formula; symmetry; system; theory; result
Ni3In2Bi5 intermetallic; #11; -; r²SCAN+rVV10; volume 24.1 Å³ per atom
iron germanide (Fe3Ge); #221; (111) slab; DFT-r2SCAN; E_surf 1.79 J/m2